Calculated properties

At the PBE level, a neutral In-site vacancy (site 4 of 4) in In$_{4}$Ga$_{2}$P$_{3}$As$_{3}$ (P1) (24-atom host supercell, chemical potentials taken from the elemental phases) (remark: doubtful) shows a ΔE$_{f}$ of 3.34 eV.
At the PBE level, a neutral Ti-site vacancy in Zr$_{2}$TiPtSi$_{4}$ (Pm) (32-atom host supercell, chemical potentials taken from the elemental phases) shows a ΔE$_{f}$ of 1.98 eV.
At the LDA level, a neutral Ge interstitial in ordered Ge$_{0.75}$Si$_{0.25}$ (R3m) (supercell of 28 atoms, under germanium-rich conditions) (remark: doubtful: it includes the strain energy of another functional's geometry) shows a ΔE$_{f}$ of 3.25 eV.
According to r²SCAN, a neutral Ge vacancy (site 7 of 11) in Ge11Si (P1) (24-atom cell, Si-rich) (remark: doubtful: it includes the strain energy of another functional's geometry) has a ΔE$_{f}$ of 2.84 eV.
According to r²SCAN, a neutral O interstitial in L12 NiPt$_{3}$ (Pm$\bar{3}$m) (supercell of 32 atoms, under platinum-rich conditions) (remark: doubtful: it includes the strain energy of another functional's geometry) has a ΔE$_{f}$ of 2.45 eV.
According to MACE-MPA-0 (machine-learned potential), a neutral O vacancy (3-fold site) in Ba2LaNbO6 (C2/m) (30-atom cell, from the pure elements) has a ΔE$_{f}$ of 5.31 eV.
At the PET-OMat-S (machine-learned potential) level, a neutral Se-on-S antisite defect in 2H-MoSSe (24-atom host supercell, chemical potentials taken from the elemental phases) (remark: doubtful: it includes the strain energy of another functional's geometry) shows a ΔE$_{f}$ of 0.36 eV.
According to PBE, a neutral Al-site vacancy (site 2 of 2) in Al$_{3}$Sn (I4/mmm) (supercell of 32 atoms, under aluminum-rich conditions) (remark: doubtful: it includes the strain energy of another functional's geometry) has a ΔE$_{f}$ of -0.14 eV.
At the LDA level, a neutral W-site vacancy (site 1 of 2) in WMoSe$_{2}$Te$_{2}$ (P3m1) (36-atom host supercell, chemical potentials taken from the elemental phases) (remark: doubtful: it includes the strain energy of another functional's geometry) shows a ΔE$_{f}$ of 3.50 eV.
At the SevenNet-l3i5 (machine-learned potential) level, a neutral Si-site vacancy (site 3 of 4) in ordered Sn$_{0.2}$Si$_{0.8}$C (Cm) (30-atom host supercell, chemical potentials taken from the elemental phases) shows a ΔE$_{f}$ of 6.86 eV.
According to PET-OMat-S (machine-learned potential), a neutral Sn vacancy (next to 3 S and 3 Se) in a sheet of HfSn2S4Se2 (27-atom cell, from the pure elements) has a ΔE$_{f}$ of 2.36 eV.
According to PET-OMAD-S (machine-learned potential), a neutral Ti-site vacancy in TiMoSe$_{2}$Te$_{2}$ (P3m1) (24-atom host supercell, chemical potentials taken from the elemental phases) (remark: doubtful: it includes the strain energy of another functional's geometry) has a ΔE$_{f}$ of 3.20 eV.
At the PET-OMat-S (machine-learned potential) level, a neutral Al-on-Sb antisite defect (site 8 of 8) in ordered In$_{0.375}$Al$_{0.625}$Sb (Pm) (32-atom host supercell, chemical potentials taken from the elemental phases) shows a ΔE$_{f}$ of 1.52 eV.
According to rVV10, a neutral Se-site vacancy (site 3 of 4) in TaW$_{3}$Se$_{4}$Te$_{4}$ (P3m1) (36-atom host supercell, chemical potentials taken from the elemental phases) has a ΔE$_{f}$ of 3.00 eV.
According to r²SCAN, a neutral Mo-on-Ti antisite defect in TiMoSi$_{2}$ (Pmn2$_{1}$) (32-atom host supercell, chemical potentials taken from the elemental phases) (remark: doubtful: it includes the strain energy of another functional's geometry) has a ΔE$_{f}$ of 1.08 eV.
According to MACE-MPA-0 (machine-learned potential), a neutral Ru-site vacancy (site 2 of 2) in ordered W$_{0.5}$Mo$_{0.5}$Ru$_{3}$ (P$\bar{6}$m2) (24-atom host supercell, chemical potentials taken from the elemental phases) has a ΔE$_{f}$ of 2.86 eV.
According to PET-MAD-S 1.6 (machine-learned potential), a neutral Te-on-Pd antisite defect (site 2 of 3) in PdTe (P4$_{2}$/m) (supercell of 32 atoms, under tellurium-rich conditions) has a ΔE$_{f}$ of 0.64 eV.
At the PET-MAD-S 1.6 (machine-learned potential) level, a neutral N-site vacancy (next to 1 Ga and 3 In) in ordered In$_{0.5}$Ga$_{0.5}$N (P3m1) (36-atom host supercell, chemical potentials taken from the elemental phases) shows a ΔE$_{f}$ of 0.91 eV.
According to PET-OMAD-S (machine-learned potential), a neutral Se-on-S antisite (site 1 of 3) in a sheet of Sn2S3Se (36-atom cell, from the pure elements) has a ΔE$_{f}$ of 0.16 eV.
According to PBEsol, a neutral Si-site vacancy in 3C-SiC (supercell of 32 atoms, under silicon-rich conditions) has a ΔE$_{f}$ of 8.13 eV.
According to PBE, a neutral Ge vacancy (4-fold site) in Ge3Si3N8 (R-3m) (28-atom cell, from the pure elements) has a ΔE$_{f}$ of 7.49 eV.
According to PET-MAD-S 1.6 (machine-learned potential), a neutral Ge-site vacancy (next to 4 Si) in SnSi$_{2}$Ge$_{3}$ (P3m1) (24-atom host supercell, chemical potentials taken from the elemental phases) has a ΔE$_{f}$ of 2.93 eV.
At the PBEsol+D3 level, a neutral O interstitial in InGa$_{4}$AlN$_{6}$ (Cm) (36-atom host supercell, chemical potentials taken from the elemental phases) (remark: doubtful: it includes the strain energy of another functional's geometry) shows a ΔE$_{f}$ of 1.11 eV.
At the MACE-MPA-0 (machine-learned potential) level, a neutral P-site vacancy in Si$_{3}$P$_{4}$ (I$\bar{4}$3d) (supercell of 28 atoms, under silicon-rich conditions) shows a ΔE$_{f}$ of 1.43 eV.
At the PET-OMat-S (machine-learned potential) level, a neutral H interstitial in LaYGeO$_{5}$ (Pc) (32-atom host supercell, chemical potentials taken from the elemental phases) shows a ΔE$_{f}$ of 1.04 eV.
At the revTPSS level, a neutral Nb-site vacancy in AlNbN$_{2}$ (R$\bar{3}$m) (28-atom host supercell, chemical potentials taken from the elemental phases) (remark: doubtful: it includes the strain energy of another functional's geometry) shows a ΔE$_{f}$ of 2.82 eV.
At the PBE level, a neutral Os-site vacancy in skutterudite EuOs$_{4}$Sb$_{12}$ (34-atom host supercell, chemical potentials taken from the elemental phases) shows a ΔE$_{f}$ of 0.92 eV.
According to r²SCAN, a neutral Cu interstitial in rocksalt ScAs (Fm$\bar{3}$m) (supercell of 32 atoms, under scandium-rich conditions) has a ΔE$_{f}$ of 0.89 eV.
At the LDA level, a neutral O interstitial in ordered GaAs$_{0.25}$P$_{0.75}$ (P$\bar{4}$3m) (32-atom host supercell, chemical potentials taken from the elemental phases) (remark: doubtful: it includes the strain energy of another functional's geometry) shows a ΔE$_{f}$ of -1.89 eV.
At the LDA level, a neutral Be-on-Ge antisite defect in Li$_{2}$Be$_{2}$GeS (P4mm) (24-atom host supercell, chemical potentials taken from the elemental phases) (remark: doubtful: it includes the strain energy of another functional's geometry) shows a ΔE$_{f}$ of 2.45 eV.
At the PBE level, a neutral H interstitial in A-type Y$_{2}$O$_{3}$ (P$\bar{3}$m1) (30-atom supercell at +1% equibiaxial strain parallel to (0001), O-rich growth conditions) shows a ΔE$_{f}$ of 2.48 eV.
According to PET-MAD-S 1.6 (machine-learned potential), a neutral Se-site vacancy (next to 2 Mo and 1 W) in NbW$_{2}$MoSe$_{8}$ (Pmm2) (24-atom host supercell, chemical potentials taken from the elemental phases) (remark: doubtful: it includes the strain energy of another functional's geometry) has a ΔE$_{f}$ of 3.16 eV.